DFT results

Ag2Sb2MnS6 (space group No. 12) by PBEsol → lowest optical phonon at the zone centre (negative if imaginary) 35.50 cm⁻¹
SiI3At (space group No. 31), pressurized to 6 GPa by mTASK → hole mass (harmonic mean over directions) 0.630 m_e
La2Pt2Pd4B (space group No. 139), -2% (001) biaxial strain by r²SCAN → computed band gap 0.0 eV
VCo6Ge (space group P4/mmm), -1.5% biaxial strain in the (001) plane by BLYP → density of states within about 0.2 eV of the Fermi level 1.143 states/eV per atom, spin polarisation near the Fermi level -58.25 %, largest spin moment on one atom 1.430 μB
CAuClSe (space group No. 63), -1.5% (010) biaxial strain by HSE06+D3 → volume 29 Å³/atom
ordered Y2Se0.5Te2.5 (space group No. 12) by PBEsol → density of states within about 0.2 eV of the Fermi level 0.178 states/eV per atom
Cu5Al3 (space group No. 156) by rVV10 (remark: doubtful) → density of states within about 0.2 eV of the Fermi level 0.346 states/eV per atom
Au3TaTe4 (space group P-42m), +2% biaxial strain in the (001) plane, other dimensions held by PBEsol → density of states within about 0.2 eV of the Fermi level 0.122 states/eV per atom, energy relative to the unstrained cell 4.604 meV/atom, mean in-plane stress, positive in tension 1.273 GPa
RbCrI3 (space group No. 12), spin polarization neglected by PBEsol → energy relative to the ferromagnetic start 1299 meV per Cr atom
Y2C3N6 (space group No. 12), under uniaxial strain of +1% in the [010] direction by HSE06 → computed smallest direct gap 3.825 eV, energy relative to the unstrained cell 0.354 meV/atom, uniaxial stress, positive in tension 1.054 GPa
CsCrTe2 (space group No. 160), pressurized to 2 GPa by LDA → net moment 0.8 μB/atom
La2Ru3CoZn4 (space group No. 115) by PET-OMat-S (machine-learned potential) → lowest optical phonon at the zone centre (negative if imaginary) -77.66 cm⁻¹
Ba2Fe3O5 (space group Cmmm) by PBEsol → density of states within about 0.2 eV of the Fermi level 0.695 states/eV per atom, spin polarisation near the Fermi level -64.22 %, largest spin moment on one atom 2.622 μB
VCuTe2 (space group No. 11), spin-parallel state by LDA → net moment 0.4 μB/atom
SrSnSe2 (space group Cm) by WC → computed smallest direct gap 0.251 eV
CrCo2Ge Heusler alloy, biaxially strained by -4.5% in the (110) plane, cell otherwise fixed by MS2 → computed band gap 0.0 eV
CaMg2CdTe3Se (space group Cmcm) by sX-LDA → computed band gap 0.3 eV
MgCd3STe3 (space group No. 160) by PBEsol+D3(BJ)+SOC (remark: doubtful: it includes the strain energy of another functional's geometry) → energy of formation -0.4 eV/atom
C10H6Tl2F4N4 (space group C2/m), at 3 GPa by rVV10 → volume 11 Å³/atom
AgGaO2 (space group Pna21), +0.5% biaxial strain in the (100) plane by r²SCAN → median energy of the optical transitions 6.680 eV, energy relative to the unstrained cell 0.261 meV/atom, mean in-plane stress, positive in tension 0.671 GPa
Sr3Bi2Se6 (space group No. 166), under uniaxial strain of -2.4% in the [1-100] direction by r2SCAN+D3(BJ) → mean transverse strain 0.761 %
Cs2Cu2ZrTe4 (space group No. 21), -1.5% (001) biaxial strain by HSE06 → lattice constant a 6.240 Å, lattice constant b 15.28 Å, lattice constant c 6.393 Å, density 5.417 g/cm³, mean distance to the nearest neighbour 2.950 Å, shortest distance from Zr to its first shell of neighbours 2.721 Å
RhCuAl2 (space group No. 123) by PBEsol → volume 13 Å³/atom
SrIrRhO6 (space group P312) by MACE-MPA-0 (machine-learned potential) → volume 15 Å³/atom